DFT results

According to ωB97M-V/SMD//B3LYP-D4, the second transition state in the aqueous cleavage of the Si-H bond of Si-H on the dimer of a nine-atom cage cut from Si(100) and capped with H (a cluster model of silicon) by water (helped by NH3) (3 further explicit waters, etchant at 1 mol/L, associative path; at this point: Si-H breaks and 2 H transfers) has a Si-H Wiberg bond order (bond to the leaving group) of 0.12, an intrinsic atomic orbital charge on the central Si of 0.56 e and an intrinsic atomic orbital charge on the leaving H of -0.41 e.

At the ωB97M-V/SMD//B3LYP-D4 level, the transition state in the aqueous cleavage of the Si-H bond of SiH2(GeH3)-H (a cluster model of SiGe) by water (helped by H3PO4) (3 further explicit waters, etchant at 1 mol/L, direct path with no adduct; at this point: Si-O forms, Si-H breaks and 4 H transfers) shows a Si-H Wiberg bond order (bond to the leaving group) of 0.38, an intrinsic atomic orbital charge on the central Si of 0.67 e, an intrinsic atomic orbital charge on the leaving H of -0.20 e and a Si-O Wiberg bond order (forming bond) of 0.37.

At the ωB97M-V/SMD//B3LYP-D4 level, the intermediate in the aqueous cleavage of the Si-H bond of SiH(OH)2-H by HF (3 further explicit waters, etchant at 1 mol/L, associative path; at this point: adduct) shows a Si-H Wiberg bond order (bond to the leaving group) of 0.84, an intrinsic atomic orbital charge on the central Si of 1.41 e, an intrinsic atomic orbital charge on the leaving H of -0.25 e and a Si-F Wiberg bond order (new bond) of 0.44.

At the ωB97M-V/SMD//B3LYP-D4 level, the second transition state in the aqueous cleavage of the Si-H bond of Si(GeH3)3-H (a cluster model of SiGe) by water (helped by NH3) (3 further explicit waters, etchant at 1 mol/L, associative path; at this point: Si-H breaks and H transfer) shows a Si-H Wiberg bond order (bond to the leaving group) of 0.26, an intrinsic atomic orbital charge on the central Si of 0.53 e and an intrinsic atomic orbital charge on the leaving H of -0.28 e.